[HSE06 hybrid DFT] monoclinic AlSbF6 in C2/m: computed direct band gap = 6.106 eV
[DFT (PBEsol)] orthorhombic Zn3MgSTeSe2 in Pmm2: aggregate shear-wave velocity VS = 2.234 km s⁻¹, Debye temperature from elastic wave velocities = 259.3 K